First-principles data

rev-vdW-DF2 predicts that cyclo[C(CH3)CH2CH2CHCHCH]* + * → cyclo[C(CH3)CH2CHCHCHCH]* + H* over Mo(110) has a C-H distance in the transition state (breaking bond) of 1.48 Å, a magnitude of the transition state's imaginary frequency (rigid slab) of 864 cm-1, a net Bader charge on the adsorbate in the transition state of -1.03 e and a zero-point correction to the forward barrier of -0.10 eV.
DFT-r2SCAN predicts that wz-AlN:Zn,Ta with 8.33% Zn and 4.17% Ta as percentages of all cation sites (stress-free, one quasi-random Al42Zn4Ta2N48 cell, uniform polarization reversal through the layered hexagonal structure) (remark: the same calculation in r2SCAN+rVV10 missed its lab check; real films switch at far lower fields) has an intrinsic coercive field from the path's steepest slope (forward) of 28.0 MV/cm and an intrinsic coercive field from the path's steepest slope (backward) of 28.2 MV/cm.
B3LYP-D4/C-PCM with no outer waters predicts that aqueous [Zn(C3H6NO2)(H2O)4]⁺ (octahedral, singlet, ligand bound by 1 amine N and 1 carboxyl O; ligand, in any protonation state: β-alaninate) has a highest harmonic wavenumber of 3832 cm-1.
DFT (LDA) gives B3-type GaN with Sb at 4.17% cation-site occupancy (stress-free, one quasi-random Ga46Sb2N48 cell) (remark: the same calculation in HSE06 missed its lab check) a calculated band gap (counting any defect levels) of 0.39 eV.
HSE06 on r²SCAN geometries gives the 18 Zn atoms in amorphous In-Ga-Zn-O (In:Ga:Zn = 2:1:1) (defect-free, quenched sample 6) (remark: such values missed their lab check; a learned potential made the glass) a mean size of the quadrupole coupling C_Q of ⁶⁷Zn (over all) of 25.2 MHz, a mean size of the quadrupole coupling C_Q of ⁶⁷Zn (over the 13 bonded to 4 O) of 26.6 MHz and a mean size of the quadrupole coupling C_Q of ⁶⁷Zn (over the 4 bonded to 5 O) of 13.6 MHz.
DFT-r2SCAN gives the Ru-doped Σ5 (001) twist grain boundary of fcc Cu (substituting for Cu, 3.13 solute atoms per nm²) a shortest Ru-Cu distance of 2.63 Å, a Bader charge of the Ru solute of -0.14 e and an expansion normal to the boundary, relative to the clean one of 0.03 Å.
rev-vdW-DF2 gives the elementary step SiI2CH3* + * → SiICH3* + I* on tetragonal WSi2(112) with Si termination (remark: not checked against measurements) a reaction energy (each species adsorbed separately) of -0.48 eV.
RPBE//rev-vdW-DF2 gives the surface reaction H2(ads) + F(ads) → HF(ads) + H(ads) on Ir(111) bearing 7.8 preadsorbed F per nm² (1.03 nm² cell) (remark: it binds differently on the clean surface; the clean surface's value is doubtful) an energy of the transition state less that on the clean surface, both relative to the gas of -0.15 eV.